Computed values

With DFT-PBEsol, we obtain for a neutral Li vacancy in LiGaI4 [I-4] (48-atom cell) a cell spin magnetic moment of 0.976 μ_B and a maximum local spin moment of 0.091 μ_B.
With HSEsol, we obtain for a Sn_In center in tetragonal In₄PAsSb₂ [I4̄2m, tetragonal] (1 in 16) (remark: doubtful) a cell spin magnetic moment of 1 μ_B.
With SCAN+rVV10, we obtain for an As_O center (next to 1 V) in orthorhombic FeVO₄ [Imma, orthorhombic] (1 in 16) (remark: doubtful: the moment doesn't fit the electron count, so bands are partly filled on this k-mesh) a cell spin magnetic moment of 4.357 μ_B and a maximum local spin moment of 3.969 μ_B.
With hybrid DFT (HSE06), we obtain for a V_H× center in monoclinic CsAsH [C2/m, monoclinic] (54-atom cell) a cell spin magnetic moment of 1 μ_B and a maximum local spin moment of 0.238 μ_B.